At the r2SCAN level, orthorhombic TaV₅Mo₆ in Immm (remark: metallic, and in good metals electrons carry most of the heat) shows a B/G ratio of 3.55, a speed of sound (longitudinal) of 5.85 km/s, a transverse speed of sound of 2.65 km/s, a Debye velocity of 2.98 km/s, a Debye characteristic temperature of 362 K and a minimum lattice thermal conductivity of 1.0 W/(m·K).

At the r2SCAN+rVV10 level, CsK4AuBi2 in P63/mmc shows a C11 of 26.0 GPa, a C12 of 12.1 GPa, a C13 of 4.9 GPa, a C33 of 39.4 GPa and a C44 of 0.1 GPa.

According to r2SCAN, tetragonal La₂IrZn₃Ge₄ in P-4m2 has a ⟨q_Bader⟩(La) of 1.52 e, a ⟨q_Bader⟩(Ir) of -1.19 e, a ⟨q_Bader⟩(Zn) of 0.04 e and a ⟨q_Bader⟩(Ge) of -0.49 e.

According to r2SCAN, orthorhombic CrNi₂B₄ in Immm has a bulk modulus of 258 GPa.

According to r2SCAN, tetragonal Hf₂Pd₉Pt in P4/mmm has a number of 5d electrons per hafnium atom in filled states of 2.7, an occupied Hf 5d band center relative to the Fermi level of -3.31 eV, a number of 4d electrons per palladium atom in filled states of 9.3, an occupied Pd 4d band center relative to the Fermi level of -2.99 eV, a number of 5d electrons per platinum atom in filled states of 9.1 and an occupied Pt 5d band center relative to the Fermi level of -2.44 eV.

According to r2SCAN, orthorhombic CmP₃O₉ in C222₁ has a Bader basin volume averaged over Cm sites of 16.9 Å^3, an average atomic basin volume of phosphorus from Bader analysis of 2.9 Å^3 and an average atomic basin volume of oxygen from Bader analysis of 16.1 Å^3.

At the r2SCAN level, tetragonal Hf₉InSn₂ in P4/mmm shows a DOS at E_F with SOC of 0.61 per eV per atom.

At the HSE06 level, NaRu(CO3)2 in R-3 shows a magnitude of the largest Ru magnetic moment within atomic spheres of 0.67 μB.

At the r2SCAN level, Ca3Au2Ge4 in C2/m shows a volume-normalized absorption cross section of a small nanosphere in water (400–700 nm) of 15 μm²/μm³ and a volume-normalized absorption cross section of a small nanosphere in water (700–1350 nm) of 7.4 μm²/μm³.

At the r2SCAN+rVV10 level, tetragonal K₂ZnSnSe₄ in I-42m shows a m_n* parallel to the (001) plane of 0.88 m0 and an electron effective mass along the c axis of 0.35 m0.

At the HSE06 level, tetragonal PuSbSe in P4/nmm shows a calculated electronic band gap of 0.00 eV.

According to r2SCAN, trigonal gadolinium oxyselenide in P-3m1 has a C11 of 187 GPa, a C12 of 79.6 GPa, a C13 of 72.1 GPa, a C33 of 195 GPa, a C44 of 73.7 GPa and a C14 of -0.8 GPa.

According to r2SCAN+U shifted to the HSE06 gap, monoclinic TlCoGaF₆ in C2 has a refractive index extrapolated to infinite wavelength of 1.54, an ε_inf of 2.38, a real part of the complex refractive index at 589 nm of 1.56, a Δn (long-wavelength limit) of 0.002, a birefringence at 589 nm of 0.002 and an Abbe no. of 49.

At the r2SCAN+rVV10 shifted to the HSE06 gap level, orthorhombic Ag₂CuIBr₂ in Cmc2₁ shows a refractive index extrapolated to infinite wavelength of 2.10, an ε_inf of 4.39, a real part of the complex refractive index at 589 nm of 2.25, a Δn (long-wavelength limit) of 0.059, a birefringence at 589 nm of 0.076 and an absorption threshold for vertical transitions at α = 1 μm⁻¹ of 2.25 eV.

At the r2SCAN level, CaMgPuN3 in P21/m shows a magnetization of 0.44 T and a spin polarization at the Fermi level of 100 %.

According to r2SCAN+U+rVV10 shifted to the HSE06 gap, triclinic Fe₃(SO₄)₂(OH)₅·2H₂O in P1 has an absorption threshold for vertical transitions at α = 1 μm⁻¹ of 3.81 eV, a calculated absorption onset relative to the band gap of 0.08 eV, an absorption threshold for vertical transitions at α = 10 μm⁻¹ of 4.23 eV, an α_direct at λ = 589 nm of 0.00 per μm and a η_max of an ideal 0.5 μm thick solar cell (direct transitions only) of 0.3 %.